DFT results

| Compound | Symmetry | Functional | Result |
|---|---|---|---|
| FePt2Ag | R-3m | r²SCAN + SOC | orbital contribution to the Pt magnetic moment with spins oriented along the c axis 0.060 μ_B; local orbital moment on Fe for spin quantisation along the a axis 0.040 μ_B; local orbital moment on Pt for spin quantisation along the a axis 0.074 μ_B |
| ZrCo12B6 | R-3m | r²SCAN + SOC | orbital contribution to the Zr magnetic moment with spins oriented along the c axis 0.001 μ_B; local orbital moment on Zr for spin quantisation along the a axis -0.012 μ_B |
| Mn2TiGa | P4/mmm | r²SCAN + SOC | orbital contribution to the Mn magnetic moment with spins oriented along the c axis 0.012 μ_B; orbital contribution to the Ti magnetic moment with spins oriented along the c axis -0.014 μ_B; local orbital moment on Mn for spin quantisation along the a axis 0.014 μ_B; local orbital moment on Ti for spin quantisation along the a axis -0.015 μ_B |
| VRh4Zn2Sn | P4/mmm | r²SCAN + SOC | orbital contribution to the V magnetic moment with spins oriented along the c axis -0.004 μ_B; local orbital moment on V for spin quantisation along the a axis -0.002 μ_B |
| V4MoMn | P4/mmm | r²SCAN + SOC | orbital contribution to the Mn magnetic moment with spins oriented along the c axis 0.010 μ_B; local orbital moment on Mn for spin quantisation along the a axis 0.009 μ_B |
| MoPt12In3 | P4/mmm | r²SCAN + SOC | orbital contribution to the Mo magnetic moment with spins oriented along the c axis 0.047 μ_B; local orbital moment on Mo for spin quantisation along the a axis 0.029 μ_B |
| Fe4NiIr7 | P-3m1 | r²SCAN + SOC | local orbital moment on Ni for spin quantisation along the a axis 0.025 μ_B |
| YV2Co10 | Immm | r²SCAN + SOC | orbital contribution to the Y magnetic moment with spins oriented along the c axis -0.025 μ_B; orbital contribution to the V magnetic moment with spins oriented along the c axis -0.024 μ_B; Y orbital magnetic moment (spin quantization axis along b) -0.017 μ_B |
| TlFe(PO4)2 | C2/m | r²SCAN + SOC | orbital moment of Fe with magnetisation in the [−0.10 0 1] direction 0.016 μ_B; orbital moment of Fe with magnetisation in the [−0.29 1 −0.05] direction 0.013 μ_B |
| BaLaMnS4 | Cmcm | r²SCAN + SOC | La orbital magnetic moment (spin quantization axis along b) -0.001 μ_B; Mn orbital magnetic moment (spin quantization axis along b) 0.005 μ_B; orbital contribution to the La magnetic moment with spins oriented along the c axis -0.002 μ_B; orbital contribution to the Mn magnetic moment with spins oriented along the c axis 0.004 μ_B |
| Hf3VS8 | C2/m | r²SCAN + SOC | orbital moment of V with magnetisation in the [0.46 0 1] direction -0.027 μ_B; V orbital magnetic moment (spin quantization axis along b) -0.021 μ_B |
| CaFeIrP2 | I-4m2 | r²SCAN + SOC | orbital contribution to the Fe magnetic moment with spins oriented along the c axis -0.014 μ_B; orbital magnetic moment of iron with spins along [1 −1 0] 0.041 μ_B |
| Ni5Pt | Cmmm | r²SCAN + SOC | Pt orbital magnetic moment (spin quantization axis along b) 0.110 μ_B; local orbital moment on Pt for spin quantisation along the a axis 0.109 μ_B |
| LaFeBC | P4/nmm | r²SCAN + SOC | orbital contribution to the Fe magnetic moment with spins oriented along the c axis 0.067 μ_B; local orbital moment on La for spin quantisation along the a axis -0.007 μ_B |
| Fe4Ni5 | Immm | r²SCAN + SOC | local orbital moment on Fe for spin quantisation along the a axis 0.046 μ_B; Fe orbital magnetic moment (spin quantization axis along b) 0.048 μ_B |